First-principles data

* monoclinic Ge8SiSn5 [Cm]: r²SCAN mean distance from Sn to its 4 nearest neighbours 2.639 Å, mean distance from Si to its 4 nearest neighbours 2.498 Å
* monoclinic Ag4S2SiSnTe4 [Cm]: HSE06 mean distance from Sn to its 4 nearest neighbours 2.629 Å, mean distance from Si to its 4 nearest neighbours 2.347 Å